DFT results

At the r²SCAN level, a gold atom occupying a vanadium lattice site in Ca3V2O8 in #12 (1 in 8) shows a total spin magnetic moment of the cell of 2 μB and a maximum local spin moment of 0.540 μB. According to MS0, Cd substituting for Y (site 1 of 3) in monoclinic Y2O3 in C2/m (1 in 18) has a total spin magnetic moment of the cell of 1 μB and a maximum local spin moment of 0.251 μB. At the PBEsol level, Cr substituting for Y in YVO4 in I41/amd (1 in 8) shows a total spin magnetic moment of the cell of 3 μB and a maximum local spin moment of 2.478 μB. According to revTPSS, a neutral Sr vacancy in Na2SrSnI6 in R3 (40-atom cell) has a total spin magnetic moment of the cell of 2 μB and a maximum local spin moment of 0.126 μB. At the rVV10 level, Te substituting for I in PtBr2I2 in Cmmm (1 in 10) shows a total spin magnetic moment of the cell of 0.997 μB and a maximum local spin moment of 0.429 μB. At the r2SCAN+D3(BJ)-ATM level, a neutral Mg vacancy in MgAl4O7 in C2/c (48-atom cell) shows a total spin magnetic moment of the cell of 2 μB and a maximum local spin moment of 0.646 μB. At the mTASK level, a gold atom occupying a silicon lattice site (site 3 of 3) in HP2-SiS2 in #14 (1 in 12) shows a total spin magnetic moment of the cell of 1 μB and a maximum local spin moment of 0.235 μB. At the PBEsol level, a neutral zinc vacancy defect (site 3 of 3) in MgCd2Zn3Se6 in #8 (36-atom cell) (remark: doubtful: the moment doesn't fit the electron count, so bands are partly filled on this k-mesh) shows a total spin magnetic moment of the cell of 0.610 μB and a maximum local spin moment of 0.093 μB. According to r²SCAN, a nitrogen atom occupying an oxygen lattice site (site 2 of 5) in Gd2SiO5 in #14 (1 in 20) has a total spin magnetic moment of the cell of 57 μB and a maximum local spin moment of 6.806 μB. At the r2SCAN+D4 level, a lithium atom occupying a mercury lattice site in HgZn3S3Te in #8 (1 in 4) (remark: doubtful) shows a total spin magnetic moment of the cell of 0.332 μB and a maximum local spin moment of 0.100 μB. According to r2SCAN+rVV10, a neutral O vacancy (next to 2 Ti) in tetragonal BaTiO3 in P4mm (30-atom cell) (remark: doubtful: the moment doesn't fit the electron count, so bands are partly filled on this k-mesh) has a total spin magnetic moment of the cell of 1.266 μB and a maximum local spin moment of 0.196 μB. According to r²SCAN, a tin atom occupying an aluminum lattice site (6-fold site) in CaAl2SiO6 in #9 (1 in 8) has a total spin magnetic moment of the cell of 1 μB and a maximum local spin moment of 0.222 μB.